First-principles data

Within GGA-PBEsol, the band of the Si-O stretch of O bonded to Mo and Si (mixed with the Si-O stretch of OH bonded to Si; Mo-O stretch of O bonded to Mo and Si; one mode per cell) at the reacting site after the step O-MoCl4* + N2H4 → O-MoCl3(NHNH2)* + HCl (earlier: MoCl5 binds at O-H and loses Cl as HCl) on hydroxylated α-cristobalite SiO2(101) (single silanols, 4.9 OH/nm²) (cell area 1.6 nm²) (remark: not checked against measurements; the product may have lower forms) is found to have an IR intensity per cell from the dynamic dipole normal to the surface of 420 km/mol.
The band of the Si-Cl stretch of Cl bonded to Si (2 modes per cell) at the reacting site after the step SiH2Cl2(g) → SiH2Cl* + Cl* (at two bonded surface atoms (bare Si and bare Ge)) on otherwise hydrogen-terminated Si(110) surface (cell area 1.3 nm²) was studied in GGA-PBEsol (remark: not checked against measurements; the product may have lower forms), where its IR intensity per cell from the dynamic dipole normal to the surface equals 28 km/mol.